DFT results

- antiperovskite CCo3Sn: DFT-PBEsol volume 10.9 Å³ per atom